First-principles data

Within r2SCAN meta-GGA, AlWMn2 (space group Fm-3m) is found to have a total magnetic moment per atom of 1.29 μB/atom.

Within r2SCAN+rVV10, ZnKN (space group I4/mmm) is found to have a calculated minimum direct energy gap of 0.65 eV.

Hf3C2S2 (space group R-3m) was studied in r2SCAN meta-GGA, where its total magnetic moment per atom equals 0.00 μB/atom.

Co2PaSi2 (space group I4/mmm) was studied in r2SCAN meta-GGA, where its density ρ equals 9.16 g/cm³, its energy above the convex hull of competing phases equals -96 meV atom⁻¹, its cohesive energy per atom equals 5.72 eV atom⁻¹ and its D(E_F) equals 0.46 per eV per atom.

Within r2SCAN meta-GGA, In2Sc4N3 (space group R-3m) is found to have a density ρ of 5.39 g/cm³, a cohesive energy per atom of 5.48 eV atom⁻¹ and a D(E_F) of 0.287 per eV per atom.

Within r2SCAN meta-GGA, full-Heusler SnPd2Sc is found to have a mean specific surface energy of the Wulff polyhedron of 1.25 J m-2, an equilibrium crystal shape (ECS) flatness of 1, an elongation of the equilibrium morphology of 1, a sphericity of the equilibrium crystal shape of 0.94 and a nanoparticle formation energy (size 5 nm) of -0.713 eV atom⁻¹.

Within HSE06 hybrid DFT, Co2SrF6 (space group P-31m) is found to have a calculated minimum direct energy gap of 5.08 eV, a density ρ of 4.07 g/cm³ and an energy above the convex hull of competing phases of 10 meV atom⁻¹.

Bi2Mn3S2 (space group I213) was studied in r2SCAN meta-GGA, where its total magnetic moment per atom equals 1.57 μB/atom.

Within r2SCAN+rVV10, Hf6RbSi6Sb4Te2 (space group I4/mmm) is found to have an average volume per atom of 21.2 Å³/atom.

Within r2SCAN meta-GGA, Hf2Sb(118) surface (space group I4/mmm) is found to have an E_surf of 1.42 J m-2.

Within r2SCAN meta-GGA, CsAlO(TeO3) (space group Pnma) is found to have an average volume per atom of 18.5 Å³/atom.

Sn2CuAs3(001) surface (space group Cc) was studied in r2SCAN+rVV10, where its E_surf equals 0.79 J m-2.

ditantalum pentoxide (space group I41/amd) was studied in HSE06 hybrid DFT, where its calculated electronic band gap equals 3.80 eV. When Ta2O5 (phase not stated) is measured, the band gap is 4.2 eV (300 K).

Bi3Pt2(11-20) surface (space group R-3) was studied in r2SCAN meta-GGA, where its workfunction equals 4.09 eV.

Within r2SCAN meta-GGA, a neutral palladium vacancy in In2PtPd (space group Fm-3m) (μ_Pd at the Pd-rich limit) is found to have a formation energy of 0.33 eV.

Cd3I5 (space group P-3m1) was studied in HSE06 hybrid DFT, where its calculated electronic band gap equals 2.62 eV.

NdScSi (space group I4/mmm) was studied in r2SCAN+rVV10, where its E_form equals -0.72 eV atom⁻¹.

Within r2SCAN+rVV10, BaLa8 (space group P-3) (remark: the magnetic order is undecided) is found to have a largest local moment of 0.14 μB, a J_s of 0.00 T, an abs((N_↑ − N_↓)/(N_↑ + N_↓)) at E_F of 0.00 % and an energy advantage of parallel spin alignment over the best alternative arrangement of 2 meV per magnetic atom.

Within r2SCAN+rVV10, the (001) surface of Rb3Mg2ZnAs3 (space group Cmcm) is found to have a semi-local DFT electron affinity (EA) of 0.33 eV and a semilocal ionisation potential IP = E_vac − E_V of 1.43 eV.

Within r2SCAN+rVV10, Sc2BiO3Cl3 (space group P31m) is found to have a density ρ of 4.61 g/cm³, an energy above the convex hull of competing phases of 164 meV atom⁻¹ and a cohesive energy per atom of 5.17 eV atom⁻¹.

Within r2SCAN+rVV10, AgY2KTe4 (space group Cmcm) is found to have a calculated electronic band gap of 1.05 eV.

Within r2SCAN meta-GGA, G-phase Pd16Zr6Si7(210) surface is found to have an E_surf of 1.91 J m-2.

Within r2SCAN meta-GGA, lanthanum orthovanadate (space group Pbcn) is found to have a mean specific surface energy of the Wulff polyhedron of 0.69 J m-2, a percentage area of the main crystallographic form in the equilibrium habit of 41 %, an equilibrium crystal shape (ECS) flatness of 1.12, an elongation of the equilibrium morphology of 1.06, a sphericity of the equilibrium crystal shape of 0.89 and a nanoparticle formation energy (size 5 nm) of -3.185 eV atom⁻¹.

Within DD-RSH-CAM with spin-orbit coupling, SrLa2Cu2ZnTe3Se3 (space group Cm) is found to have a calculated electronic band gap of 2.09 eV.